First-principles data

We ran PBE+D3(BJ) on a two-dimensional crystal of BiSbTe3 (two monolayers stacked with a 180° twist, tellurium above tellurium) (remark: doubtful) and found that its ionization energy is 4.84 eV.